Simulation summary

15 atomic planes of Ta-terminated cubic (rock-salt) TaN(111) sandwiched between two fcc Ir(111) electrodes, stacking sequence from the bottom, 4:3:4 surface-cell match, coherency strain at most 0.7%, relative azimuthal rotation of close-packed rows between neighbours 30° then 30°, untwinned leads of identical orientation by PBEsol + Landauer transport (remark: the same calculation in r2SCAN missed its lab check on sharp joins of pure metals; an idealized interface; a lower structure may exist) → resistance-area product 1.95 fΩ m², average reflection probability R 78.7 %, ballistic Landauer conductance per unit area 0.4045 ×10¹⁵ S/m²
Sc-rich antiphase boundary on (1 0 0) with displacement vector 1/2[1 -1 0] in L12 Al3Sc by LAK + Landauer transport (remark: the same calculation in r2SCAN missed its lab check on pure metals' clean boundaries) → resistance-area product 2.56 fΩ m², average reflection probability R 59.7 %, ballistic Landauer conductance per unit area 0.2336 ×10¹⁵ S/m²